DFT results

Formula & Space group & Case & Method & Electron affinity [eV] \\
\hline
CuAu-ordered Ga2AsP & P-4m2 & (100) surface, ending in GaAs over GaP, from the bulk band edges & DFT (r2SCAN) & 3.71 \\
(110)-oriented Sn$_{2}$Mg$_{3}$O$_{7}$ surface & No. 36 & outermost layer O, subsurface Mg and O, from the bulk band edges & hybrid DFT (HSE06) & 3.62 \\